First-principles data

We ran ωB97X-D3(BJ) on the pre-reactive complex for the protonolysis reaction Ta(CH$_{3}$O)$_{3}$Cl$_{2}$ + CH$_{3}$OH → Ta(CH$_{3}$O)$_{4}$Cl + HCl in the gas phase (singlet state) and found that its S − ΣS(free reactants) at 298 K, 1 bar is -154.5 J/(mol K) and its Hirshfeld group charge Q of the atoms originating from the first reactant is -0.21 e. When a shorted FeCAP made of (001)-oriented Pca21 Hf$_{0.5}$Zr$_{0.5}$O$_{2}$ and (111)-oriented, titanium-terminated TiN electrodes (8 cation planes thick, ordered alloy, rock-salt TiN strained to fit the film, abrupt single-domain model, polarization counted from cubic fluorite, with 1/6 O removed for each outermost cation at its top interface, at the bottom electrode) is calculated with r²SCAN+rVV10 (remark: this method missed its lab check; a band edge is near the Fermi level in r2SCAN+rVV10, so carriers may spill into the film; electrons in the film probably pin an interface's barrier; includes any change in the interface's bonding), the switching-induced shift of the electron injection barrier (P away from minus toward the electrode) is 0.45 eV. We ran transition-state theory on RPBE with PBEsol's prefactor on a single Ta adatom on V(110) (remark: the same calculation in r2SCAN+rVV10 missed its lab check on barriers; the program warned about an electronic state; the slab's magnetism may be an artefact) and found that its surface-diffusion hop rate per path, lowest-barrier direction, 25 °C is 2.9e+08 s⁻¹, its surface-diffusion hop rate per path, lowest-barrier direction, 100 °C is 1.5e+09 s⁻¹, its surface-diffusion hop rate per path, lowest-barrier direction, 250 °C is 1e+10 s⁻¹ and its surface-diffusion hop rate per path, lowest-barrier direction, 400 °C is 3e+10 s⁻¹. When a single Cu adatom at an A step (with a square microfacet) of Pd(111) is calculated with transition-state theory on PBEsol (remark: the same calculation in r2SCAN+rVV10 missed its lab check on barriers; the prefactor is assumed, and may be tenfold off), the single-path rate of adatom descent at the step via atomic exchange at 25 °C is 11000 s⁻¹, the single-path rate of adatom descent at the step via atomic exchange at 100 °C is 530000 s⁻¹, the single-path rate of adatom descent at the step via atomic exchange at 250 °C is 4.2e+07 s⁻¹ and the single-path rate of adatom descent at the step via atomic exchange at 400 °C is 4.8e+08 s⁻¹. When the reaction RhCl(PF3)2* → Rh(PF3)2* + Cl* on Rh(211) precovered with 11.2 H per nm² (1.78 nm² cell) is calculated with r²SCAN+rVV10//rev-vdW-DF2 (remark: the same calculation in rev-vdW-DF2 missed its lab check on clean surfaces' barriers; no saddle, as the path falls straight to the products; the slab's lower magnetic state isn't used; a reactant or product has no intact minimum), the apparent barrier along the proposed path, referenced to the gas-phase reactant is -4.22 eV. We ran rev-vdW-DF2 on Ru(cymene)(tmm) adsorbed on Ru(0001) precovered with 7.5 NH per nm² (1.59 nm² cell, cymene: p-cymene, tmm: trimethylenemethane) (remark: this method missed its lab check on clean surfaces; the layer has a lower arrangement that the search missed) and found that its E$_{ads}$ (negative if bound) is -0.97 eV. When the product complex of the gas-phase ligand exchange Mo(CH2CHCH2)Cp(CO)2 + GeH4 → MoHCp(CO)2 + GeH3CH2CHCH2 (singlet state) is calculated with PBE0-D3(BJ)//ωB97X-D3(BJ) (remark: not checked against measurements), the H − H(separated reactants) at 298 K is 10.6 kJ/mol. When an O atom (bonded to 3 In and 1 Zn; 3.19 Å from the defect) at an O vacancy with one H 2.5 Å away (charge -1; as H on metal; the missing O was bonded to 3 In and 1 Zn; the metals nearest to the vacant site are In at 1.6 Å, In at 1.8 Å, Zn at 2.7 Å, In at 2.7 Å and In at 3.3 Å) in a-In–Ga–Zn–O with cation ratio In:Ga:Zn = 5:1:3 is calculated with LAK on r²SCAN geometries (remark: such values missed their lab check; a learned potential made the glass; metals trap two of the electrons, and in HSE06 such forms are almost never as stable as charge +1), the ¹⁷O quadrupolar coupling constant C_Q is 3.21 MHz. We ran ωB97X-D3(BJ) on ReF$_{6}$ + SiH$_{3}$N(CH$_{3}$)$_{2}$ → Re(N(CH$_{3}$)$_{2}$)F$_{5}$ + SiH$_{3}$F (ligand exchange, gas phase) and found that its internuclear separation of the reacting Re–F bond in the first reactant is 1.82 Å, its Mayer bond order (MBO) of the reactive Re–F bond in the first reactant is 1.07, its q(Re) (Hirshfeld, reactant 1) is 0.92 e, its separation between the Si and N atoms of the second reactant's reacting bond is 1.72 Å, its Si-N Mayer BO (reacting bond, reactant 2) is 1.11 and its Hirshfeld charge on Si in the second reactant is 0.34 e. When H in an interstitial position in zinc telluride (M$_{tot}$ = 1 μ_B at q = 0, M$_{tot}$ = 0 μ_B at q = -1) is calculated with DD-r²SCAN (remark: one charge is never the lowest (negative U); one vibration describes it poorly; such values missed their lab check), the effective mode energy in charge state 0, one-dimensional 0/-1 configuration coordinate is 17 meV, the electron–phonon coupling strength (Huang–Rhys factor) in charge state -1, from the geometry of charge state 0 is 84 and the effective mode energy in charge state -1, one-dimensional 0/-1 configuration coordinate is 21 meV. We ran LAK on r²SCAN geometries on the O atom (of those within 4 Å) whose 1s level changes most at an O vacancy holding one H (charge -1; with two electrons trapped on metals) in low-density amorphous structure of InGaZnO$_{4}$ at 5.53 grams per cubic centimetre (remark: such values missed their lab check; a learned potential made the glass; some sites may ionize in a larger cell; some sites aren't minima in HSE06; some sites include a lasting rearrangement of the glass; most sites are probably less stable than at charge +1) and found that its average magnitude of C_Q = e²qQ/h for ¹⁷O across 29 sites is 3.75 MHz, its minimum absolute nuclear quadrupole coupling constant C_Q of oxygen-17 among 29 sites is 1.63 MHz, its highest absolute value of C_Q(¹⁷O) across 29 sites is 5.70 MHz, its 1σ spread in the magnitude of C_Q(¹⁷O) across 29 sites is 1.32 MHz and its average absolute ¹⁷O quadrupole coupling constant C_Q for the 3 sites where O is bonded to 2 In and 2 Zn is 2.35 MHz. When Hf on Si's site next to N on O's site in alpha-quartz SiO2 [P3221] (charge +1, spin 1, about C1 symmetry, nucleus: O with 1 Si at 1.61 Å and 1 Hf at 1.91 Å, 2.78 Å from the atom with the most spin) is calculated with hybrid DFT (HSE06), the ¹⁷O isotropic hyperfine coupling constant is -4.81 MHz, the anisotropic ¹⁷O hyperfine coupling constant b (A∥ = a + 2b) is -1.86 MHz, the nuclear quadrupole coupling constant of ¹⁷O is -2.64 MHz, the asymmetry parameter η is 0.23, the integrated spin magnetization in the atom's Voronoi volume is 0.021 electrons and the site-projected net spin of s character (PAW sphere) is 0.001 electrons. When an O atom (neighbours Ga at 1.80 Å (which has 4 O), Zn at 1.91 Å (4 O), Zn at 1.91 Å (4 O); 3.32 Å from the defect) at an O vacancy (charge +2; the missing O was bonded to 1 Ga and 2 Zn; nearest metals Zn at 2.5 Å, Zn at 2.5 Å, Ga at 2.8 Å, Ga at 3.1 Å and Ga at 3.4 Å) in a-Ga-Zn-O (cation ratio Ga:Zn = 1:1) is calculated with LAK with a full core hole on r²SCAN geometries (remark: such values missed their lab check; a learned potential made the glass; includes a lasting rearrangement of the glass), the O K-edge XANES onset shift (same atom, with defect minus without) is -0.63 eV and the O K-edge XAS centroid shift vs. the same atom in the defect-free structure is -0.02 eV. We ran LC-ωPBE-D3(BJ)/SMD//B3LYP-D4 with no outer waters on the aqueous conversion of [GeF(H2O)2]⁺ (trigonal pyramidal, singlet) to [GeF(H2O)4]⁺ (square pyramidal, singlet) (balanced by liquid water) (remark: not checked against measurements) and found that its Gibbs energy change under standard-state conditions at 25 °C is 28.7 kJ/mol. We ran HSE06 (partly with r²SCAN force constants) + T-matrix and Boltzmann transport on a Zr dopant on an Al site in aluminum nitride (orientation-averaged, defect charge -1, spin moment 2 μ$_{B}$, neglecting scattering by free electrons and holes) (remark: the same calculation in r2SCAN missed its lab check on dopants that give free carriers; the defect's scattering is probably a little low; leaves out scattering by the defect's spin or reorientation; from a small supercell, whose images affect the defect strongly) and found that its lattice thermal conductivity at room temperature for a defect concentration of 1 × 10¹⁷ cm⁻³ is 338 W m⁻¹ K⁻¹, its lattice thermal conductivity κ$_{L}$ (300 K, 1e18 defects/cm³) is 321 W m⁻¹ K⁻¹, its lattice thermal conductivity κ$_{l}$ (300 K, 1e19 defects/cm³) is 246 W m⁻¹ K⁻¹, its lattice thermal conductivity at room temperature for a defect concentration of 1 × 10²⁰ cm⁻³ is 115 W m⁻¹ K⁻¹ and its lattice thermal conductivity at room temperature for a defect concentration of 1 × 10²¹ cm⁻³ is 36.2 W m⁻¹ K⁻¹. When a Hf atom (bonded to 6 O at 1.98 to 2.44 Å; 2.5 Å from the defect's centre; 1.3 Å into the amorphous HfO2 from the SiO2/HfO2 interface nearest the channel's upper face) at an O vacancy (charge 0; 0.1 Å into the amorphous HfO2 from the SiO2/HfO2 interface nearest the channel's upper face) in a stack of HfO$_{2}$/SiO$_{2}$/(001) Si heterostructure is calculated with r²SCAN ΔSCF on HSE06 geometries (remark: atoms' shifts narrowly missed their lab check; one small model of the interface; includes a wider rearrangement of the stack; atoms move off their sites; without the defect, a final state kept from drawing electrons into an empty level; a final state kept from drawing electrons into an empty level; the frozen core made Hf's shifts 21% too large in test molecules), the Hf 4f CLS vs. the same atom with the defect absent is 0.28 eV.